Calculated properties

Crystal  Symmetry  Case  Functional  Remark  Result
Ge3S2Se  P21/m  P atom occupying a S lattice site (PS) (site 1 of 2), 12.5% P  r2SCAN+rVV10  -  unit cell dimension a 5.675 angstrom; unit-cell parameter b 3.614 angstrom; unit-cell parameter c 12.83 angstrom; average distance from the dopant site to its 3 nearest neighbors 2.441 angstrom; volume change per atom -0.306 %
Ti5W  Cmmm  -  r2SCAN+SOC  -  volume 17.0 A^3/atom
AlB2-type ScB2  P6/mmm  Mn substituting for Sc, 1 in 8  DFT (r2SCAN)  doubtful  net spin magnetization integrated over the cell 2.7 μB; maximum local spin moment 3.297 μB
PdTe  R3m  neutral Pd interstitial, 30-atom cell  DFT (r2SCAN)  -  maximum change in position of a host atom 0.543 angstrom
La4YIn5  P4/mmm  (110) face, 10.8 Å film  DFT (r2SCAN)  -  average nearest-neighbor distance ⟨dNN⟩ 3.336 angstrom; distance between the top and bottom atomic planes of the slab 8.652 angstrom; shortest interatomic distance 3.216 angstrom
Cs2KNiF6  Fm-3m  (110) surface, 6.3 Å film  hybrid DFT (HSE06)  -  maximum local spin moment 0.882 μB
RuCoAl2  Pmm2  neutral vacancy on the Ru sublattice (VRu) (next to 8 Al), 24-atom cell, from the pure elements  DFT (r2SCAN)  -  defect formation energy 1.61 eV
CoCu2Al  -  (11-20) film, about 8 Å thick, with Ti for the outermost Al  DFT-PBEsol  -  calculated band gap Eg 0.00 eV
PdFe4Pt2  Cm  -  DFT-PBEsol  -  net magnetization 1.74 μ_B/atom
filled β-Mn-type Mo3Ni2N  -  neutral vacancy on the Ni sublattice (VNi), 24-atom cell  r2SCAN+rVV10  doubtful: the average over energy may be far from the value at the Fermi level itself, and can even change the other way  near-Fermi-level density of states (DOS, window half-width ≈ 0.4 eV) 0.637 states/eV per atom
Mg2In7  P-31m  (0001) surface, 14.6 Å film  r2SCAN+SOC  -  E_surf 0.53 J m-2
PdAg4Sn  -  slab model of the (100) surface, about 9 Å thick (on the ordered crystal's own axes), with Cu for the outermost Ag  DFT-PBEsol  -  near-Fermi-level density of states (DOS, window half-width ≈ 0.2 eV) 0.425 states/eV per atom
TaSn  -  slab model of the (001) surface, about 11 Å thick, with Pb for the outermost Sn  DFT (LDA)  -  electron work function 4.36 eV
TiRuRhZn  P4mm  (110) face, 6.5 Å film  hybrid DFT (HSE06)  -  near-Fermi-level density of states (DOS, window half-width ≈ 0.2 eV) 0.450 states/eV per atom
MgPdAu6  Fmmm  (110) face, 7.0 Å film  DFT (r2SCAN)  -  calculated band gap Eg 0.00 eV
Cd2SeTe  Cm  -  hybrid DFT (HSE06)  -  calculated band gap Eg 1.05 eV
Pd4Au3  Immm  (010) surface, 5.9 Å film  DFT (r2SCAN)  -  E_surf 1.54 J m-2
BaCaPt2Ga2  P-3m1  (11-20) face, 4.4 Å film  r2SCAN+D3(BJ)  -  E_surf 0.93 J m-2
MgY2Se3  I4/mmm  -  DFT-PBEsol  -  volume 22.3 A^3/atom
Ti3Mn3Cr2  R-3m  -  mTASK  -  calculated band gap Eg 0.00 eV
Au4In3SnSb4  Cm  Ge atom occupying an In lattice site (GeIn) (next to 4 Au, 3 Sb and 3 Sn), 1 in 9  PET-OMat-S (machine-learned potential)  -  substitution energy E_sub 0.39 eV
Ca2HgBr6  C2/m  two-dimensional crystal, 1 layer  r2SCAN+D3(BJ)-ATM  -  electron affinity 4.67 eV
Zn3STe2  Imm2  (010) face, 12.4 Å film  HISS  -  calculated band gap Eg 2.67 eV
Ti2FePd9  P4/mmm  Hf atom occupying a Ti lattice site (HfTi), 1 in 8  DFT (r2SCAN)  -  unit cell dimension a 3.892 angstrom; unit-cell parameter c 11.68 angstrom; average distance from the dopant site to its 12 nearest neighbors 2.782 angstrom; volume change per atom 0.602 %
CaRu2Ga3  Cmcm  Co substituting for Ru, 1 in 8  hybrid DFT (HSE06)  -  near-Fermi-level density of states (DOS, window half-width ≈ 0.4 eV) 0.401 states/eV per atom
Ca2Ni3P4  P-4m2  Co atom occupying a Ni lattice site (CoNi) (site 1 of 3), 1 in 12  DFT-PBEsol  -  near-Fermi-level density of states (DOS, window half-width ≈ 0.4 eV) 0.519 states/eV per atom
InNiSb  F-43m  (110) face, 10.9 Å film  DFT (r2SCAN)  -  electron work function 4.51 eV
LiP  P21/c  Sn atom occupying a P lattice site (SnP) (4-fold site), 1 in 32  DFT (r2SCAN)  -  unit cell dimension a 5.631 angstrom; unit-cell parameter b 4.975 angstrom; unit-cell parameter c 10.27 angstrom; average distance from the dopant site to its 2 nearest neighbors 2.550 angstrom; volume change per atom 1.726 %
Mg2Ge  P-62m  (10-10) face, 6.2 Å film  MS-B86bl  doubtful: it includes the strain energy of another functional's geometry  E_surf 0.90 J m-2
Ba3Pd2Ga2  Immm  (100) face, 8.7 Å film  DFT-PBEsol  -  electron work function 2.75 eV
VPd  P4/nmm  -  PET-OMat-S (machine-learned potential)  -  ΔHf -0.19 eV per atom
In2CdGa5Se6S2  Cm  middle pair  SevenNet-l3i5 (machine-learned potential)  doubtful: it includes the strain energy of another functional's geometry  pairwise interaction energy ΔE_int (positive = repulsive) 0.220 eV